{"compound": "α-cristobalite SiO2(101) with 4.9 single silanols per nm²", "system": "reaction O-H* + AlH3(NMe3) → O-AlH2(NMe3)* + H2 (first ligand exchange), 1.63 nm² cell", "method": "transition-state theory on HSE06-D3(BJ)//r2SCAN+rVV10 with a ωB97M-V cluster correction", "remark": "r2SCAN+rVV10 missed its lab check on barriers; this method's largest rise lies between other states", "log10 of the rate constant (s⁻¹) for reaction from the adsorbed state at 300 °C": 8.4, "log10 of the rate constant (s⁻¹) for reaction from the adsorbed state at 400 °C": 8.9}
{"compound": "Si(OH)2(CH3)(OSiH3) + S(O)2(OH)(OOH) → Si(OH)2(OCH3)(OSiH3) + H2SO4 (in water)", "system": "undissociated solutes at 1 mol L⁻¹ in pure water, no explicit solvent molecules", "method": "PBE0-D3(BJ)/SMD//B3LYP-D4", "remark": "checked against only a few measurements", "Gibbs free energy of reaction at 25 °C [kJ/mol]": -342.6}
{"compound": "tetragonal (P42/nmc) ZrO2 co-doped with La on 6.25% and Sc on 6.25% of the cation sites, with compensating vacancies on 3.12% of the O sites", "system": "zero external stress, random alloy modelled by one Zr28La2Sc2O62 SQS", "method": "DFT-PBEsol", "remark": "not checked against measurements; the tetragonal cell is distorted, and is tetragonal only on average", "short lattice constant of the pseudocubic cell [Å]": 5.102, "intermediate-length cell edge in the pseudocubic setting [Å]": 5.114, "longest cell edge in the pseudocubic setting [Å]": 5.179}
{"compound": "the gas-phase dissociative electron attachment e⁻ + Ge(NH2)(dmamp) → Ge(NH2)⁻ + dmamp", "system": "dmamp: 1-dimethylamino-2-methyl-2-propoxo", "method": "r2SCAN-D4//ωB97X-D3(BJ)", "remark": "not checked against measurements", "0 K thermochemical limit for the reaction [eV]": 3.44}
{"compound": "thermal ALD of CoSi2 on Si-terminated CoSi2(111) from CoCp(CO)2, then SiH4", "system": "doses: 10 Pa for 2 s then 100 Pa for 10 s, with 5 s purges", "method": "a mean-field microkinetic model on optB88-vdW//rev-vdW-DF2 (worse than guessing on published processes)", "remark": "this model missed its lab check; growth from the precursor alone may be false; the model has no sink for the precursor's carbon, so any that stays limits growth; no growth of CoSi2, with solid SiC favoured; that may be false, as this functional puts deposition too far uphill; not yet steady", "net GPC (Co, 200 °C) [atoms/nm²]": 0.0086, "net GPC (Si, 200 °C) [atoms/nm²]": 0.017}
{"compound": "reaction MoH2Cp2(g) + 2/3 CH3OH(g) → Mo(s) + 10/3 CH3CCH(g) + 2/3 HCHO(g)", "method": "RPBE//rev-vdW-DF2", "remark": "this method missed its lab check, putting depositions too far uphill", "ΔE_rxn (electronic) [eV]": 4.16, "Gibbs reaction energy at 200 °C, all gases at 1 bar each [eV]": 1.77, "Gibbs reaction energy at 300 °C, all gases at 1 bar each [eV]": 1.30, "Gibbs reaction energy at 400 °C, all gases at 1 bar each [eV]": 0.84}
{"compound": "baddeleyite-type hafnium(IV) oxide", "system": "Lu–Y defect pair (Lu_Hf–Y_Hf), ground-state configuration in each charge state", "method": "DD-r2SCAN", "remark": "not checked against measurements", "relaxation volume in charge state 0 [Å³]": 12.2, "dE_f/dε for biaxial strain in the (001) plane, tension positive, q = 0 [meV/%]": -271, "slope of defect formation energy vs. axial tensile strain, uniaxial stress in the [100] direction, q = 0 [meV/%]": -128}
{"compound": "hydroxylated rutile SnO2(110) with 4.7 terminal and 4.7 bridging OH per nm²", "system": "O atom (in CH4InO; bonded to H and In; accepting 2 H bonds from O) of the adsorbed product of the step O-InMe2* + H2O → O-InMe(OH)* + CH4 (earlier: InMe3 binds at O-H and loses Me as CH4), θ = 0.78 nm⁻²", "method": "HSE06 ΔSCF on r2SCAN+rVV10 geometries", "remark": "its lab check passed, but had no case like this; the product may have lower forms", "BE(O 1s) relative to E_vac of the surface prior to adsorption (single-line experimental calibration) [eV]": 537.33, "ΔBE(O 1s) vs. the substrate peak [eV]": 1.29}
{"compound": "gaseous Ir(CO)3(NO)", "system": "name: tricarbonyl(nitrosyl)iridium", "method": "binary-encounter-Bethe (BEB) theory on G0W0 levels//ωB97X-D3(BJ)", "remark": "not checked against measurements", "peak total electron-impact ionisation cross-section [Å²]": 18.1, "energy of the electron-impact ionisation cross-section maximum [eV]": 88}
{"compound": "MgO", "space_group": "Fm-3m", "system": "Al on Mg's site next to B on Mg's site, charge +1, spin 1/2, about Cs symmetry, nucleus: Al with 6 O at 1.91 to 2.07 Å, part of the defect, 3.5 Å from the atom with the most spin", "method": "r2SCAN on HSE06 geometries", "remark": "the isotropic part lacks core polarization", "a_iso(²⁷Al) [MHz]": -0.38, "b(²⁷Al) = (A_∥ − A_iso)/2 [MHz]": 0.52}
{"compound": "TaBr/TaSi2(10-12) (Si-terminated, Si precoverage 15.7 nm⁻²)", "system": "A = 1.53 nm²", "method": "RPBE//rev-vdW-DF2", "remark": "the same calculation in rev-vdW-DF2 missed its lab check on clean surfaces; the layer has a lower arrangement that the search missed; the layer is metastable", "formation energy E_f with respect to solid tantalum and gaseous HBr and H2 [eV]": -2.04}
{"compound": "amorphous form of In2O3", "system": "H on metal at an O vacancy holding two H (charge +2)", "method": "HSE06 on r2SCAN geometries", "remark": "such values missed their lab check, which had only other elements; a learned potential made the glass", "²H C_Q magnitude (mean of 7 sites) [MHz]": 0.044, "min. absolute ²H QCC (C_Q, 7 sites) [MHz]": 0.031, "maximum magnitude of the ²H quadrupolar coupling constant C_Q over 7 sites [MHz]": 0.054, "SD (1σ) of abs(C_Q) for ²H over 7 sites [MHz]": 0.009}
{"compound": "Si(100)-(2×1), with one F on each dimer atom", "system": "O atom (in CO2; bonded to C, and to Si of the surface) of reacted CO2 (inserted into a surface Si-Si bond), coverage 0.85 per nm²", "method": "HSE06 ΔSCF on r2SCAN+rVV10 geometries", "remark": "other products may be lower", "BE(O 1s) relative to E_vac of the surface prior to adsorption (single-line experimental calibration) [eV]": 538.39}
{"compound": "hydroxylated α-Al2O3(0001) surface with 15.3 bridging OH groups per nm²", "system": "band of the rock of CH3 bonded to N (mixed with the bend of OH bonded to two Al; antisymmetric N-C stretch of CH3 bonded to N; the 2nd highest in wavenumber of 3 such; 2 modes per cell) at the reacting site after the step O-H* + SiMe2(NMe2)2 → O-SiMe2(NMe2)* + HNMe2, simulation cell of 1.4 nm²", "method": "DFT-PBEsol", "remark": "such values missed their lab check in r2SCAN+rVV10; the product may have lower forms", "harmonic vibrational frequency (intensity-weighted average) [cm⁻¹]": 1156}
{"compound": "amorphous InGaZnO_x (In/Ga/Zn molar ratio 1/1/2)", "system": "Zn atom (bonded to 4 O; 3.91 Å from the defect) at an O vacancy (charge 0; the missing O was bonded to 1 In and 2 Zn; nearest metals Zn at 1.9 Å, Zn at 2.0 Å, Ga at 2.7 Å, In at 2.7 Å and Zn at 3.5 Å)", "method": "DFT-r2SCAN", "remark": "not checked against measurements; a learned potential made the glass; with the core hole its sign may differ", "initial-state Zn 1s core-level binding energy shift relative to the Zn average in the defect-free film [eV]": 0.23, "initial-state contribution to the Zn 1s binding energy shift, referenced to the same atom with no defect present [eV]": 0.00}
{"compound": "gallium zinc oxide (amorphous, 1 Ga per 2 Zn)", "system": "Ga atom (bonded to 4 O; 3.58 Å from the defect) at interstitial H (charge -1; as a hydroxyl; nearest metals Ga at 2.3 Å, Zn at 2.4 Å, Zn at 2.6 Å, Zn at 2.7 Å and Zn at 3.0 Å)", "method": "DFT-r2SCAN", "remark": "such values missed their lab check; a learned potential made the glass; metals trap two of the electrons, and in HSE06 such forms are almost never as stable as charge +1; includes a lasting rearrangement of the glass", "gallium-71 quadrupolar coupling C_Q [MHz]": -23.6, "electric field gradient asymmetry parameter": 0.19}